Simulation summary

Q: What does r2SCAN+U give for monoclinic AlVO3 in P21/m, #11?
A: The stiffness coefficient c46 is 31.8 GPa.

Q: What does r2SCAN+U give for monoclinic BaSrCrO4 in P21/m, #11?
A: The stiffness coefficient c11 is 108 GPa, the stiffness coefficient c12 is 32.7 GPa, the stiffness coefficient c13 is 56.2 GPa, the stiffness coefficient c22 is 73.9 GPa, the stiffness coefficient c23 is 39.1 GPa and the stiffness coefficient c33 is 137 GPa.